| Crystal | System | Theory | Remark | Fermi level position above the GaN VBM where the stable charge state changes between +1 and 0 [eV] | Fermi level position above the GaN VBM where the stable charge state changes between 0 and -1 [eV] |
|---|---|---|---|---|---|
| V_N near the Si₃N₄/GaN interface on the polar faces of GaN | N-face (000-1) GaN/a-Si₃N₄ interface 2, site 3.7 Å into the Si₃N₄, bonded to 3 Si | HISS | one site in one model; includes a wider rearrangement of the stack; the carrier is trapped on other atoms nearby; not converged with the cell's size; the same calculation in HSE06 missed its lab check | 1.16 | 2.15 |